DFT results

HSE06 run on AgAlCr4Te8 in F-43m finished: computed energy band gap = 0.42 eV
r2SCAN run on W2B3 in Imm2 finished: volumetric mass density = 13.70 g cm⁻³, energy relative to competing phases = 73 meV per atom, energy of cohesion = 7.20 eV per atom, N(EF) = 0.25 per eV per atom